When Zn substituting for Mg (site 5 of 5) in Mg15Co (space group P-6m2) (1 in 45) is calculated with r2SCAN+rVV10 (remark: doubtful: it includes the strain energy of another functional's geometry), the substitutional energy is -0.41 eV.